excess K atom in non-crystalline Ru72B28, geometry-optimized from the largest cavities, site average by PBEsol on r2SCAN geometries (remark: not checked against measurements; a learned potential made the glass) -> insertion energy relative to bulk K 4.77 eV
Ta2N (P-31m), germanium incorporated on the tantalum sublattice, chemical-potential range limited by precipitation of the pure elements or by vacancies forming spontaneously, without other compounds as competing phases by DFT (r2SCAN) (remark: not checked against measurements) -> defect formation energy of dissolved Ge, Ta-rich chemical potentials, bulk Ge reference 3.50 eV, defect formation energy of dissolved Ge, N-rich chemical potentials, bulk Ge reference 1.96 eV